compound; case; theory; remark; EB^F(Zr 3d, solid) − EB^V(Zr 3d, ZrF₄ gas) [eV]
orthorhombic-phase Hf₀.₅Zr₀.₅O₂ with TiN(111) top and bottom electrodes; "Zr atom (bonded to 3 N at 2.21 to 2.26 Å and 1 O at 2.35 Å; 0.2 Å from the defect's centre; in the electrode's outer plane that the polarization points towards) at a Ti vacancy (in the electrode's outer plane that the polarization points towards) in a stack"; LAK ΔSCF on r2SCAN geometries; "atoms' shifts narrowly missed their lab check; one small model of the interface; atoms move off their sites; the stack's own moments are left out; the oxide's binding energies are probably too high"; -11.61